Simulation summary

Crystal & Space group & Case & expt. & Functional & Remark & Result \\
\hline
HfZr2N3 & C2/m & - & - & rev-vdW-DF2 & - & density of states within about 0.4 eV of the Fermi energy 0.331 states/eV per atom \\
Al2BN3 & - & nanosheet & - & PBE+D4 & doubtful: the cell and its end members may not have kept one structure & mixing enthalpy ΔH_mix with respect to BN and AlN in the same 2D structure 107.1 meV/atom \\
HgAs2O6(11-20) surface & #162 & 9.9 Å film & - & PBE & - & mean nearest-neighbor separation 1.863 Å; film thickness (nucleus to nucleus) 10.19 Å; min. internuclear distance 1.752 Å \\
Zn2SiO4 & #55 & - & - & PBEsol & - & directionally averaged hole effective mass (harmonic mean) 1.176 m0; Hill-averaged shear modulus GH 71.47 GPa; modulus of elasticity (Hill average) 189.9 GPa; Poisson's ratio νH in the Hill approximation 0.329; longitudinal sound speed in the polycrystalline material 6.950 km s⁻¹ \\
zeta-Fe2N-type CV2(0 1 0) surface & - & 8.5 Å film & - & PBEsol & - & mean nearest-neighbor separation 1.958 Å; film thickness (nucleus to nucleus) 6.966 Å; min. internuclear distance 1.917 Å \\
GaAs(1 1 0) surface & - & 4.0 Å film & surface energy = 0.76 J/m² ((110) face, fracture surface energy) & PBEsol & - & specific surface energy 0.56 J/m² \\
SnPt3S2Se6 & P3m1 & - & - & PBE+D3(BJ) & doubtful: it relaxed to a cell whose proportions differ from the given one's by over 8% & formation energy from the elements -0.40 eV/atom \\
NbN(1 1 0) surface & #109 & 7.2 Å film & - & PW91 & - & electron affinity χ 2.72 eV \\